Computed values

CsK₂HgF₆ (P2₁/c, no. 14); r2SCAN; mean Bader charge on cesium atoms 0.93 e; mean Bader charge on potassium atoms 0.90 e; mean Bader charge on mercury atoms 1.59 e; mean Bader charge on fluorine atoms -0.72 e
Sr₆Ag₃N (P2₁/c, no. 14); r2SCAN; mean Bader charge on strontium atoms 1.24 e; mean Bader charge on silver atoms -1.79 e; mean Bader charge on nitrogen atoms -2.08 e